Q: What does r²SCAN give for defect complex V_O + 2 F near the heterointerface of an amorphous SiO$_2$ film on amorphous InGaZnO$_4$ (1.6 Å into the a-SiO$_2$ from interface 1) (remark: one site in one model; not checked against measurements)?
A: The ΔE$_{pass}$ relative to F$_2$ molecules, E$_F$ at mid-gap of a-InGaZnO$_4$ (negative = exothermic) is -5.98 eV and the E$_{pass}$ for passivation with 2 HF molecules and H$_2$ evolution, negative if exothermic, E$_F$ = midgap of amorphous InGaZnO$_4$ is -0.34 eV.